DFT results

compound & space group & case & functional & remark & result \\
\hline
amorphous Hf0.5Zr0.5O2 on amorphous SiO2 & - & model's 3 O atoms bonded to three Hf and one Zr in the amorphous Hf0.5Zr0.5O2 in a stack & PBEsol on HSE06 geometries & atoms' shifts narrowly missed their lab check; one small model of the interface & mean initial-state O 1s binding-energy shift (relative to the mean line inside the amorphous Hf0.5Zr0.5O2) 0.20 eV; lowest initial-state O 1s binding-energy shift (relative to the mean line inside the amorphous Hf0.5Zr0.5O2) 0.00 eV; highest initial-state O 1s binding-energy shift (relative to the mean line inside the amorphous Hf0.5Zr0.5O2) 0.37 eV \\
β-Si$_3$N$_4$ (0001) with surface densities of 6.0 nm⁻² for NH$_2$ and 6.0 nm⁻² for NH & - & Hf atom (bonded to 4 Cl, and to N of the surface) of intact adsorbed HfCl4, surface concentration Γ = 0.67 nm⁻² & PBEsol ΔSCF on r2SCAN+rVV10 geometries & its lab check passed, but had no case like this; its calibration, in a metal, may not carry over; less sure, as electrons probably drifted into a level that the hole pulls down; less sure for a transition metal in a compound & core-level Hf 4f7/2 binding energy (from the vacuum level of the adsorbate-free surface, calibrated to one measured line) 21.21 eV \\
hydroxylated monoclinic ZrO2(-111), with 4.5 bridging OH per nm² & - & reaction O-H* + Ru(tmm)(CO)3 → O-Ru(CO)3(tmm·H)* (Ru(tmm)(CO)3 = tricarbonyl(trimethylenemethane)ruthenium) at a full inhibitor layer of aniline (bound by aniline + OH* → C6H6N* + H2O; 2.3 per nm²), less one molecule per cell,, 1.33 nm² cell & r2SCAN+rVV10 & not checked against measurements; other bonds change too & transition-state energy (relative to the separated reactants) 0.11 eV; activation barrier (from the adsorbed state) 1.09 eV; shift of the transition-state energy by the inhibitor (inhibited less uninhibited surface, each at its best site) -0.11 eV; reaction energy (from the separated reactants to the adsorbed products) -0.19 eV \\
sapphire (Al$_2$O$_3$) & - & substitutional Mg impurity at the Al site (Mg$_{Al}$), defect charge -1, concentration 1e20 cm⁻³, carrier-phonon scattering not included & r2SCAN + T-matrix and Boltzmann transport & this method missed its lab check on dopants that give free carriers & mean phonon-defect scattering rate from the mass change alone (2 THz) 0.00069 ns⁻¹; mean phonon-defect scattering rate from the mass change alone (3 THz) 0.0038 ns⁻¹; mean phonon-defect scattering rate from the mass change alone (4 THz) 0.013 ns⁻¹; mean phonon-defect scattering rate from the mass change alone (6 THz) 0.098 ns⁻¹; mean phonon-defect scattering rate from the mass change alone (8 THz) 0.58 ns⁻¹; mean phonon-defect scattering rate from the mass change alone (12 THz) 1.1 ns⁻¹ \\
OH-terminated bixbyite Y$_2$O$_3$(111) with a bridging OH density of 3.1 nm⁻² & - & Hf atom (in Cl3Hf; bonded to 3 Cl, and to 2 O of the surface) of the adsorbed product of the step O-H* + HfCl4 → O-HfCl3* + HCl, surface concentration Γ = 0.52 nm⁻² & r2SCAN ΔSCF on r2SCAN+rVV10 geometries & its lab check passed, but had no case like this; its calibration, in a metal, may not carry over; the product may have lower forms; less sure for a transition metal in a compound & core-level Hf 4f7/2 binding energy (from the vacuum level of the adsorbate-free surface, calibrated to one measured line) 20.35 eV \\
monoclinic InGaZnO$_4$ & P2/m & interstitial N atom (N$_{i}$), Ga and Zn ordered in rows, charge +2, spin 1/2, about Cs symmetry, nucleus: Zn with 3 O at 1.94 to 1.96 Å, 2.99 Å from the atom with the most spin, mean of 2 alike & DD-PBE0 on HSE06 geometries & - & quadrupole coupling eQVzz/h of ⁶⁷Zn 36.4 MHz; net spin on the atom (in its Voronoi cell) 0.004 electrons \\
[Cu(C$_3$H$_6$NO$_3$)(H$_2$O)$_2$] (solvent: water) & - & T-shaped, singlet, ligand bound by 1 amine N, protonated at alcohol O; ligand, in any protonation state: L-serinate & ωB97M-V/SMD//B3LYP-D4 with 12 explicit outer waters & - & total intrinsic atomic orbital charge on the outer waters -0.19 e \\
otherwise H-covered Si(110) & - & band of the bend of SiH bonded to three Si (the higher in wavenumber of 2 such; one mode per cell) at the reacting site before the step SiH3CH3(g) → SiH2CH3* + H* (at two bonded surface atoms (bare Si and bare Si)), 1.3 nm² cell & r2SCAN+rVV10 & - & harmonic wavenumber 648 cm-1; harmonic wavenumber with D in place of H 484 cm-1 \\
cubic NiAl & Pm-3m & 1/2[1-11](110) slip, 3% compressive strain normal to the plane, including the work done against the constant normal stress & r2SCAN & not checked against measurements & unstable stacking fault energy (relaxed only along the normal) 1115 mJ/m²; fraction of the slip at the energy's maximum (relaxed only along the normal) 0.6; greatest restoring stress (relaxed only along the normal) 12.56 GPa; fault energy after the whole slip (relaxed only along the normal) 927 mJ/m² \\
amorphous HfO$_2$ surface bearing 6.7 OH groups per nm² & - & tris(dimethylamino)(methyl)silane adsorbed, 10 Pa gas pressure, 1.19 nm² cell & transition-state theory on r2SCAN+rVV10 & not checked against measurements; one patch of a glass that a learned potential made & log10 of the equilibrium fractional coverage by the intact molecule, ignoring reactions (250 °C) -4.5 \\
freestanding (0001)-oriented film of wurtzite GaN (P63mc, 2 cation layers thick) & - & 2×2 cell (35 Å²), adsorbed ion pairs at 3 per cell, F⁻ on the positive face, H⁺ on the negative face & one-shot HSE06 on r2SCAN+rVV10 orbitals and geometries & not checked against measurements; rough, as the bare film leaves this phase & energy change from the bare film (per pair of charges put on the faces, taking up HF, negative if favorable) -1.564 eV \\
the reaction cyclo[C(CHCH)CHCHCHCHCH]* → cyclo[C(CCH)CHCHCHCHCH]* + H* on Mo(110) & - & - & harmonic transition-state theory on rev-vdW-DF2 & this method missed its lab check on barriers & log10 of the forward rate constant in s⁻¹ (200 °C) 9.3; log10 of the forward rate constant in s⁻¹ (300 °C) 10.0; log10 of the forward rate constant in s⁻¹ (400 °C) 10.5; log10 of the backward rate constant in s⁻¹ (300 °C, per site at unit coverages) 3.3 \\
unsupported 6-cation-layer HfO$_2$ (001) slab cleaved from the monoclinic P21/c phase & - & 2×1 cell, bare, doped with 1 Ti for Hf per 53 Å² cell, dopants in the second cation layer & r2SCAN on r2SCAN+rVV10 geometries & not checked against measurements & solution energy (taking up rutile TiO2 and giving off monoclinic HfO2) 0.122 eV per Ti; change on doping in the vacuum-level step (face near the dopants minus far face) 0.00 eV \\
gas-phase dissociative ionization e⁻ + In(NEtMe)2 → In(NEtMe)⁺ + NEtMe + 2 e⁻ & - & - & r2SCAN-D4//ωB97X-D3(BJ) & not checked against measurements & thermochemical threshold energy at 0 K 7.40 eV \\
W(110) (clean surface) & - & surface W atom (bonded to 2 H and 10 W; level with the adsorbate-free surface's top heavy atom) beside reacted PH3 (split into HP (on W) and 2 × H (on W)), surface concentration Γ = 0.88 nm⁻² & r2SCAN+rVV10 & other products may be lower & shortest bond length W-H 1.92 Å; longest bond length W-H 2.07 Å; shortest bond length W-W 2.68 Å; longest bond length W-W 3.22 Å \\
tetragonal CaNiN & P4$_2$/mmc & r2SCAN-optimized geometry & HSE06 & - & ballistic conductance per area (across the (001) plane) 0.0616 ×10¹⁵ S/m²; ballistic conductance per area (across the (100) plane) 0.616 ×10¹⁵ S/m²; ballistic conductance per area (across the (110) plane) 0.751 ×10¹⁵ S/m²; ballistic conductance per area (across the (101) plane) 0.552 ×10¹⁵ S/m²; ballistic conductance per area (across the (111) plane) 0.708 ×10¹⁵ S/m² \\
amorphous indium gallium zinc oxide (In:Ga:Zn = 3:1:1 in atomic ratio) with interstitial chlorine & - & E$_F$ at the CBM, referenced to ½Cl$_2$ & r2SCAN & a learned potential made the glass; not checked against measurements & standard deviation over sites of the formation energy (charge -1) 0.34 eV \\
CHCHCHCCHO(ads) on Ir(111) & - & - & rev-vdW-DF2 & this method missed its lab check & formation energy (against CH4(g), H2O(g) and H2(g)) 4.71 eV \\
single Al atom on free-standing ML 1H-MoTe$_2$ with one empty Te column & - & - & HSE06+rVV10 on r2SCAN+rVV10 geometries & the same calculation in r2SCAN+rVV10 missed its lab check & binding energy (at its deepest site, against the free atom, positive if bound) 4.31 eV; energy relative to an adatom on the pristine sheet (at its deepest site) -2.56 eV \\
rhombohedral MoS$_2$ & - & interstitial Si atom (Si$_{i}$) & HSE06 & a lower state may be missing; this method missed its lab check & transition level above valence band (+2/0) 1.03 eV; transition level below conduction band (+2/0) 0.31 eV \\
added K atom in a-Nb$_2$O$_5$ & - & q = +1 e, averaged over the simulation cells & DD-PBE0 on r2SCAN geometries & not checked against measurements; a learned potential made the glass & barrier to migrate 10 Å from its lowest site 2.47 eV \\
OH-terminated amorphous TiO$_2$ (4.1 groups/nm²) bearing O-Ru(PhEt)(Et-chd·H)* formed from Ru(PhEt)(Et-chd) and O-H* & - & reaction Ru(PhEt)(Et-chd·H)* + H2 → RuH(PhEt)* + Et-chd·H2, 10 Pa gas pressure, 1.46 nm² cell & transition-state theory on rev-vdW-DF2//r2SCAN+rVV10 & not checked against measurements; a higher saddle may lie on the way; a lower path may exist; one patch of a glass that a learned potential made; the precursor's own reaction is doubtful; the saddle may be that of another motion; with estimated vibrations & log10 of the net rate per site in s⁻¹, ignoring competing reactions (150 °C) -12.1; log10 of the net rate per site in s⁻¹, ignoring competing reactions (250 °C) -9.1; log10 of the net rate per site in s⁻¹, ignoring competing reactions (350 °C) -7.0; log10 of the net rate per site in s⁻¹, ignoring competing reactions (450 °C) -5.4 \\
the reaction AlCl2I* → AlClI* + Cl* on Al/Rh-terminated RhAl(110) & - & - & harmonic transition-state theory on RPBE//rev-vdW-DF2 & the saddle has no imaginary mode on a rigid slab & log10 of the reaction probability per collision from the gas (300 °C) 0.0 \\
tetragonal ZrNi$_4$P$_2$ & P4$_2$/mnm & r2SCAN-optimized geometry & r2SCAN with spin–orbit coupling & - & product ρλ of resistivity and mean free path (constant mean free path, along a) 13.4 ×10⁻¹⁶ Ω m²; product ρλ of resistivity and mean free path (constant mean free path, along c) 10.6 ×10⁻¹⁶ Ω m²; product ρλ of resistivity and mean free path (constant mean free path, from the conductivity's mean over directions) 12.3 ×10⁻¹⁶ Ω m² \\